Simulation summary

The neutral La self-interstitial (Laᵢ) in La₄PdAg₃ (space group No. 25) (32-atom host supercell) was studied in DFT (PBEsol), where its density of electronic states g(E) within roughly 0.4 eV on either side of the Fermi level equals 0.984 states/eV per atom.
A neutral Pt vacancy defect (VPt) (site 2 of 3) in Ca₂Pt₄ZnSn₃ (space group No. 115) (30-atom host supercell) was studied in SG4, where its density of electronic states g(E) within roughly 0.4 eV on either side of the Fermi level equals 0.476 states/eV per atom.
La₂ScZrAs₄ (space group No. 10) was studied in BEEF-vdW, where its density of electronic states g(E) within roughly 0.4 eV on either side of the Fermi level equals 0.316 states/eV per atom.
Within SCAN+rVV10, La₃PdGa₃Ge₂ (space group No. 189) is found to have a density of electronic states g(E) within roughly 0.4 eV on either side of the Fermi level of 0.414 states/eV per atom.
Ba on the Sr site (BaSr) (next to 4 Ag and 3 Ga) in Sr₂AgGa (space group No. 38) (substituted fraction x = 1/12) was studied in DFT (r2SCAN), where its density of electronic states g(E) within roughly 0.4 eV on either side of the Fermi level equals 0.760 states/eV per atom.
Within optPBE-vdW, vanadium on the Ta site (next to 12 Co) in Ta₃RhCo₈ (space group No. 10) (substituted fraction x = 1/6) is found to have a density of electronic states g(E) within roughly 0.4 eV on either side of the Fermi level of 1.010 states/eV per atom.
Within optB86b-vdW, neutral antisite Mo on the Ta sublattice (MoTa) (next to 6 Se) in TaMoSe₃Te (space group No. 25) (24-atom host supercell) (remark: doubtful: the cell's symmetry or starting geometry may have kept it from a lower structure) is found to have a density of electronic states g(E) within roughly 0.4 eV on either side of the Fermi level of 0.561 states/eV per atom.
Within vdW-DF3-opt2, V3Al (space group Pm-3n) is found to have a density of electronic states g(E) within roughly 0.4 eV on either side of the Fermi level of 1.516 states/eV per atom.
Within DFT (PBEsol), rock-salt HgS (space group No. 225) is found to have a density of electronic states g(E) within roughly 0.4 eV on either side of the Fermi level of 0.403 states/eV per atom.
Vanadium on the Pt site in Pt₂Al₃ (space group No. 164) (substituted fraction x = 1/18) was studied in DFT-LDA, where its density of electronic states g(E) within roughly 0.4 eV on either side of the Fermi level equals 0.264 states/eV per atom, its DOS spin polarization near E_F equals 4.26 %, its total spin magnetic moment of the cell equals 3.035 μB and its maximum local spin moment equals 2.128 μB.
Within hybrid DFT (HSE06), V₅Mo (space group No. 65) is found to have a density of electronic states g(E) within roughly 0.4 eV on either side of the Fermi level of 0.986 states/eV per atom.
Within DFT (PBEsol), Pd on the Cu site (PdCu) (site 1 of 2) in Cu₆ZnGa (space group No. 187) (substituted fraction x = 1/18) is found to have a density of electronic states g(E) within roughly 0.4 eV on either side of the Fermi level of 0.288 states/eV per atom.
Within optPBE-vdW, neutral antisite Ni on the Cu sublattice (NiCu) (site 3 of 3) in CoNi₃Cu₄ (space group No. 35) (32-atom host supercell) is found to have a density of electronic states g(E) within roughly 0.4 eV on either side of the Fermi level of 1.115 states/eV per atom, a DOS spin polarization near E_F of -51.46 %, a total spin magnetic moment of the cell of 10.87 μB and a maximum local spin moment of 1.572 μB.
Hf₇TiZn₂Ge₂C₄ (space group No. 156) (intermediate pair configuration) was studied in DFT (PBEsol), where its density of electronic states g(E) within roughly 0.4 eV on either side of the Fermi level equals 0.442 states/eV per atom and its pair interaction energy (negative = attractive) equals 0.022 eV.
YCo2B2C (space group I4/mmm) was studied in DFT (r2SCAN), where its density of electronic states g(E) within roughly 0.4 eV on either side of the Fermi level equals 0.796 states/eV per atom.
Within DFT-LDA, Co₄SiGe₃ (space group No. 8) is found to have a density of electronic states g(E) within roughly 0.4 eV on either side of the Fermi level of 0.685 states/eV per atom.
Within hybrid DFT (HSE06), Bi on the Ni site (BiNi) in B2 NiAl (substituted fraction x = 1/16) is found to have a density of electronic states g(E) within roughly 0.4 eV on either side of the Fermi level of 0.260 states/eV per atom.
Within hybrid DFT (HSE06), a neutral Sb vacancy defect (VSb) in Zr₅Sb₃P (space group No. 193) (36-atom host supercell) is found to have a density of electronic states g(E) within roughly 0.4 eV on either side of the Fermi level of 0.447 states/eV per atom.
Within DFT (r2SCAN), the neutral C interstitial (Cᵢ) in YZr₃N₄ (space group No. 221) (32-atom host supercell) is found to have a density of electronic states g(E) within roughly 0.4 eV on either side of the Fermi level of 0.246 states/eV per atom.
The neutral La self-interstitial (Laᵢ) in LaPd₄Al (space group No. 65) (36-atom host supercell) was studied in DFT (PBEsol), where its density of electronic states g(E) within roughly 0.4 eV on either side of the Fermi level equals 0.450 states/eV per atom.
TaPt9Cu2 (space group P4/mmm) was studied in DFT (PBEsol), where its density of electronic states g(E) within roughly 0.4 eV on either side of the Fermi level equals 0.874 states/eV per atom.
Within DFT (PBEsol), As on the Se site (AsSe) (4-fold site) in Cr₄TiSe₈ (space group No. 164) (substituted fraction x = 1/16) is found to have a density of electronic states g(E) within roughly 0.4 eV on either side of the Fermi level of 0.471 states/eV per atom, a DOS spin polarization near E_F of 40.04 %, a total spin magnetic moment of the cell of 20.36 μB and a maximum local spin moment of 2.659 μB.
Within mBEEF, a neutral In vacancy defect (VIn) (site 3 of 4) in Mg₂In₉Ga (space group No. 123) (24-atom host supercell) is found to have a density of electronic states g(E) within roughly 0.4 eV on either side of the Fermi level of 0.414 states/eV per atom.
Within r2SCAN+rVV10, RuCo₂Ni (space group No. 156) is found to have a density of electronic states g(E) within roughly 0.4 eV on either side of the Fermi level of 1.034 states/eV per atom, a DOS spin polarization near E_F of -30.95 % and a maximum local spin moment of 1.978 μB.
Mo on the Si site (MoSi) in TaSi₂ (space group No. 153) (substituted fraction x = 1/18) was studied in mBEEF, where its density of electronic states g(E) within roughly 0.4 eV on either side of the Fermi level equals 0.338 states/eV per atom.
Within DFT (PBEsol), TiRu₃O₈ (space group No. 10) is found to have a density of electronic states g(E) within roughly 0.4 eV on either side of the Fermi level of 0.652 states/eV per atom.
La₅Al₂Sn (space group No. 140) was studied in DFT (PBEsol), where its density of electronic states g(E) within roughly 0.4 eV on either side of the Fermi level equals 1.186 states/eV per atom.
Sc₃TiN₄ (space group No. 65) was studied in EV93, where its density of electronic states g(E) within roughly 0.4 eV on either side of the Fermi level equals 0.198 states/eV per atom.
Pt on the Co site (PtCo) in TiCoNiAl (space group No. 216) (substituted fraction x = 1/8) was studied in DFT (r2SCAN) (remark: doubtful: the cells may be in different spin or electronic states, so their differences needn't come from the stated change), where its density of electronic states g(E) within roughly 0.4 eV on either side of the Fermi level equals 0.434 states/eV per atom.
Ca₄LaY₃Te₇S (space group No. 1) (closely spaced impurity pair) was studied in mBEEF, where its density of electronic states g(E) within roughly 0.4 eV on either side of the Fermi level equals 0.423 states/eV per atom.
Within DFT (PBEsol), a neutral Ag vacancy defect (VAg) in ScPdAuAg (space group No. 119) (32-atom host supercell) is found to have a density of electronic states g(E) within roughly 0.4 eV on either side of the Fermi level of 0.411 states/eV per atom.
Within hybrid DFT (HSE06), In₃Ga₂AlN₃As₃ (space group No. 8) is found to have a density of electronic states g(E) within roughly 0.4 eV on either side of the Fermi level of 0.086 states/eV per atom.